| Formula | Space group | System | Functional | Remark | Result |
|---|---|---|---|---|---|
| AgNi2GaF8 | Cmmm | neutral F vacancy (3-fold site), 24-atom cell | r²SCAN | - | total spin moment m_s of the cell 7 μ_B; highest spin magnetic moment among all atomic sites 1.731 μ_B |
| IrCo2Ni | - | (11-20) film, about 8 Å thick, with Ru for the outermost Co | HISS | doubtful: the run may have ended in a false, metastable or unconverged electronic or spin state | work function Φ 4.35 eV |